Simulation summary

An O atom (neighbours Ga at 1.80 Å (which has 4 O), In at 2.09 Å (5 O), In at 2.23 Å (6 O); 2.73 Å from the defect) at an O vacancy holding two H (charge 0; as two H on metals; the missing O was bonded to 2 In and 1 Zn; nearest metals In at 2.0 Å, Zn at 2.1 Å, In at 2.1 Å, Zn at 3.6 Å and Zn at 3.6 Å) in amorphous InGaZnO4 of low density (5.53 g/cm³) was studied in LAK ΔSCF on r²SCAN geometries (remark: not checked against measurements; a learned potential made the glass), where its oxygen 1s core-level binding energy minus its mean value in the film without defects equals -0.28 eV.